Formula & Case & Functional & Remark & top-interface electron Schottky barrier shift with respect to the unmodified interface [eV] \\
\hline
wurtzite-phase Al$_{0.67}$Sc$_{0.33}$N(0001) layer between two platinum (111) contacts held at the same potential & N = 8 cation planes, ordered alloy, minority cation in zigzag chains, fcc Pt strained to the film, abrupt monodomain model, Mo monolayer substituted for the interfacial electrode plane at the top, polarization directed toward the bottom interface & PBEsol on r2SCAN+rVV10 geometries & not checked against measurements; an electrode reconstructed & -0.97 \\
wurtzite-phase Al$_{0.67}$Sc$_{0.33}$N(0001) layer between two molybdenum (110) contacts held at the same potential & 8 cation planes thick, ordered alloy with zigzag chains of the rarer cation, bcc Mo strained to fit the film, abrupt single-domain model, with Pt in place of the metal of the electrode's first plane at its top interface, polarized away from the top interface & PBEsol on r2SCAN+rVV10 geometries & not checked against measurements; an electrode reconstructed & 0.72 \\
shorted thin-film capacitor of wurtzite-structured Al$_{0.67}$Sc$_{0.33}$N(0001) with Ti-terminated TiN(111) as top and bottom electrodes & 8 cation planes thick, ordered alloy with zigzag chains of the minority cation, rock-salt TiN strained to the film, abrupt single-domain model, Ta replacing the metal in the electrode's first plane at the top interface, P pointing toward the top interface & RPBE on r2SCAN+rVV10 geometries & not checked against measurements; the electrode is strained by up to 5.6% & -0.19 \\
ferroelectric Pca2_1 Hf$_{0.5}$Zr$_{0.5}$O$_{2}$(001) film sandwiched between Ti-terminated TiN(111) electrodes under short-circuit conditions & 8 cation planes thick, ordered alloy, rock-salt TiN strained to the film, abrupt single-domain model, polarization relative to cubic fluorite, Ru in place of the metal of the electrode's first plane at the top interface, polarized away from the top interface & LDA on r2SCAN+rVV10 geometries & not checked against measurements; the film became distorted at an interface; the reference film became distorted at an interface & 0.35 \\